First-principles data

crystal & system & theory & remark & electron work function [eV] \\
\hline
Ge$_2$S$_3$Te & nanosheet, -1.6% equibiaxial in-plane strain & r²SCAN+rVV10 & - & 5.22 \\
WReSeS$_3$ & nanosheet & DFT-LDA & doubtful & 4.39 \\
HfZrTaS$_6$ & nanosheet, -1.2% equibiaxial in-plane strain & r²SCAN+rVV10 & doubtful & 5.31 \\
tantalum disulfide & nanosheet & WC & - & 6.05 \\